Relaxed structures from a DFT study of CF4 adsorbed on Ge(100)-(2×1), with one OH and one H on each dimer, and every OH on the same side of the row

They can include metastable forms and reference structures, such as a clean host or a free molecule. Learned potentials proposed many of the starting structures, and made any amorphous part.

A slab (CF4Ge56H24O4), relaxed in r2SCAN+rVV10 with the first 32 atoms held:
89
Lattice="11.3135 0 0 0 11.3135 0 0 0 28" pbc="T T F"
H 3.679 0.85 5.012
H 9.329 0.845 5
H 4.81 1.982 5.005
H 10.466 1.981 5.005
H 0.845 3.673 5
H 6.507 3.678 5.011
H 1.98 4.81 5.005
H 7.639 4.811 5.005
H 3.673 6.502 5
H 9.335 6.507 5.012
H 4.809 7.638 5.005
H 10.467 7.639 5.005
H 0.85 9.335 5.012
H 6.502 9.33 5
H 1.982 10.467 5.005
H 7.637 10.466 5.005
Ge 2.828 0 5.94
Ge 8.485 0 5.94
Ge 0 2.828 5.94
Ge 5.657 2.828 5.94
Ge 2.828 5.657 5.94
Ge 8.485 5.657 5.94
Ge 0 8.485 5.94
Ge 5.657 8.485 5.94
Ge 1.414 1.414 7.354
Ge 7.071 1.414 7.354
Ge 4.243 4.243 7.354
Ge 9.899 4.243 7.354
Ge 1.414 7.071 7.354
Ge 7.071 7.071 7.354
Ge 4.243 9.899 7.354
Ge 9.899 9.899 7.354
Ge 11.294 0.022 8.76
Ge 2.806 2.848 8.76
Ge 8.511 2.815 8.759
Ge 0.013 5.632 8.761
Ge 5.637 5.68 8.761
Ge 2.855 8.47 8.759
Ge 8.462 8.504 8.761
Ge 5.672 11.286 8.76
Ge 4.234 1.404 10.09
Ge 7.084 4.257 10.092
Ge 9.889 7.063 10.095
Ge 1.428 9.911 10.09
Ge 9.902 1.419 10.248
Ge 1.406 4.236 10.248
Ge 4.248 7.077 10.251
Ge 7.06 9.888 10.251
Ge 5.687 2.802 11.423
Ge 0.03 8.462 11.426
Ge 2.821 0.011 11.491
Ge 8.472 5.673 11.5
Ge 11.31 2.828 11.721
Ge 2.825 5.658 11.683
Ge 5.654 8.481 11.735
Ge 8.48 11.312 11.681
Ge 4.332 4.157 12.921
Ge 9.987 9.818 12.925
Ge 7.008 1.477 13.004
Ge 9.822 4.313 13.022
Ge 1.353 7.138 13.006
Ge 4.161 9.972 13.029
Ge 1.47 1.352 13.064
Ge 7.126 7.006 13.09
Ge 3.411 2.324 14.227
Ge 9.08 7.982 14.238
Ge 5.152 0.514 14.272
Ge 7.971 3.327 14.277
Ge 6.161 5.069 14.257
Ge 10.814 6.165 14.27
Ge 2.3 8.997 14.279
Ge 0.501 10.75 14.251
H 5.522 0.183 15.726
H 8.328 2.951 15.723
H 11.18 5.823 15.724
H 2.639 8.625 15.729
O 3.179 3.061 15.863
O 5.608 5.435 15.926
F 5.633 8.408 15.903
O 8.897 8.728 15.874
O 11.293 11.19 15.91
H 4.89 4.834 16.167
H 10.597 10.586 16.201
H 2.738 2.466 16.479
H 8.54 8.114 16.524
C 5.584 8.291 17.223
F 4.502 7.632 17.583
F 6.665 7.647 17.651
F 5.563 9.502 17.764

A slab (CF4Ge56H24O4), relaxed in r2SCAN+rVV10 with the first 32 atoms held:
89
Lattice="11.3135 0 0 0 11.3135 0 0 0 28" pbc="T T F"
H 3.679 0.85 5.012
H 9.329 0.845 5
H 4.81 1.982 5.005
H 10.466 1.981 5.005
H 0.845 3.673 5
H 6.507 3.678 5.011
H 1.98 4.81 5.005
H 7.639 4.811 5.005
H 3.673 6.502 5
H 9.335 6.507 5.012
H 4.809 7.638 5.005
H 10.467 7.639 5.005
H 0.85 9.335 5.012
H 6.502 9.33 5
H 1.982 10.467 5.005
H 7.637 10.466 5.005
Ge 2.828 0 5.94
Ge 8.485 0 5.94
Ge 0 2.828 5.94
Ge 5.657 2.828 5.94
Ge 2.828 5.657 5.94
Ge 8.485 5.657 5.94
Ge 0 8.485 5.94
Ge 5.657 8.485 5.94
Ge 1.414 1.414 7.354
Ge 7.071 1.414 7.354
Ge 4.243 4.243 7.354
Ge 9.899 4.243 7.354
Ge 1.414 7.071 7.354
Ge 7.071 7.071 7.354
Ge 4.243 9.899 7.354
Ge 9.899 9.899 7.354
Ge 11.294 0.023 8.761
Ge 2.806 2.848 8.761
Ge 8.512 2.814 8.76
Ge 0.015 5.63 8.759
Ge 5.637 5.679 8.76
Ge 2.854 8.472 8.759
Ge 8.463 8.505 8.761
Ge 5.669 11.289 8.76
Ge 4.231 1.406 10.095
Ge 7.084 4.255 10.091
Ge 9.891 7.061 10.09
Ge 1.428 9.915 10.092
Ge 4.246 7.076 10.248
Ge 7.062 9.894 10.248
Ge 9.906 1.421 10.251
Ge 1.403 4.232 10.251
Ge 5.686 2.805 11.426
Ge 0.031 8.459 11.421
Ge 2.814 0.018 11.5
Ge 8.477 5.67 11.492
Ge 8.482 0.002 11.682
Ge 11.311 2.826 11.735
Ge 2.823 5.655 11.681
Ge 5.653 8.486 11.722
Ge 4.331 4.162 12.924
Ge 9.989 9.816 12.918
Ge 7.01 1.482 13.006
Ge 9.819 4.317 13.028
Ge 1.351 7.135 13.003
Ge 4.163 9.972 13.023
Ge 1.47 1.352 13.092
Ge 7.127 7.011 13.066
Ge 3.425 2.328 14.24
Ge 6.159 5.094 14.25
Ge 9.069 7.984 14.226
Ge 5.157 0.509 14.271
Ge 7.958 3.341 14.278
Ge 10.809 6.173 14.271
Ge 2.312 8.986 14.278
Ge 0.502 10.729 14.257
H 5.525 0.164 15.724
H 8.3 2.97 15.729
H 11.176 5.842 15.725
H 2.67 8.608 15.723
F 11.299 2.745 15.898
O 3.239 3.075 15.876
O 5.633 5.526 15.91
O 8.843 8.726 15.861
O 11.254 11.094 15.923
H 4.935 4.92 16.195
H 10.541 10.485 16.163
H 2.9 2.456 16.531
H 8.411 8.131 16.483
C 11.265 2.638 17.218
F 1.024 1.977 17.639
F 10.174 2.002 17.594
F 11.272 3.853 17.752

A slab (CF4Ge56H24O4), relaxed in r2SCAN+rVV10 with the first 32 atoms held:
89
Lattice="11.3135 0 0 0 11.3135 0 0 0 28" pbc="T T F"
H 3.679 0.85 5.012
H 9.329 0.845 5
H 4.81 1.982 5.005
H 10.466 1.981 5.005
H 0.845 3.673 5
H 6.507 3.678 5.011
H 1.98 4.81 5.005
H 7.639 4.811 5.005
H 3.673 6.502 5
H 9.335 6.507 5.012
H 4.809 7.638 5.005
H 10.467 7.639 5.005
H 0.85 9.335 5.012
H 6.502 9.33 5
H 1.982 10.467 5.005
H 7.637 10.466 5.005
Ge 2.828 0 5.94
Ge 8.485 0 5.94
Ge 0 2.828 5.94
Ge 5.657 2.828 5.94
Ge 2.828 5.657 5.94
Ge 8.485 5.657 5.94
Ge 0 8.485 5.94
Ge 5.657 8.485 5.94
Ge 1.414 1.414 7.354
Ge 7.071 1.414 7.354
Ge 4.243 4.243 7.354
Ge 9.899 4.243 7.354
Ge 1.414 7.071 7.354
Ge 7.071 7.071 7.354
Ge 4.243 9.899 7.354
Ge 9.899 9.899 7.354
Ge 11.294 0.022 8.76
Ge 2.807 2.848 8.761
Ge 8.509 2.813 8.76
Ge 0.016 5.632 8.759
Ge 5.636 5.68 8.761
Ge 2.853 8.47 8.759
Ge 8.462 8.505 8.76
Ge 5.671 11.291 8.761
Ge 4.235 1.409 10.096
Ge 7.08 4.253 10.091
Ge 9.893 7.064 10.089
Ge 1.425 9.911 10.092
Ge 9.902 1.419 10.249
Ge 1.407 4.235 10.25
Ge 4.244 7.075 10.249
Ge 7.062 9.894 10.249
Ge 5.681 2.811 11.436
Ge 0.025 8.463 11.429
Ge 2.822 0.009 11.49
Ge 8.481 5.666 11.483
Ge 8.48 0.002 11.686
Ge 11.31 2.827 11.724
Ge 2.824 5.655 11.688
Ge 5.651 8.487 11.722
Ge 4.327 4.163 12.947
Ge 9.984 9.817 12.934
Ge 7.006 1.482 13.008
Ge 9.82 4.316 13.022
Ge 1.347 7.136 13.004
Ge 4.163 9.972 13.029
Ge 1.474 1.349 13.063
Ge 7.132 7.008 13.05
Ge 3.405 2.32 14.243
Ge 9.06 7.977 14.232
Ge 5.155 0.513 14.278
Ge 7.966 3.336 14.279
Ge 6.172 5.1 14.251
Ge 10.807 6.169 14.273
Ge 2.307 8.986 14.28
Ge 0.506 10.747 14.252
H 5.537 0.164 15.724
H 8.326 2.965 15.725
H 11.173 5.821 15.724
H 2.67 8.589 15.718
O 3.132 3.04 15.876
O 5.681 5.579 15.911
O 8.792 8.698 15.867
O 11.275 11.194 15.906
H 4.992 4.986 16.237
H 10.564 10.603 16.187
H 2.668 2.435 16.464
H 8.329 8.1 16.462
F 2.803 0.018 16.878
F 1.607 10.009 18.114
C 2.293 11.134 18.095
F 1.512 0.84 18.406
F 3.288 11.06 18.966
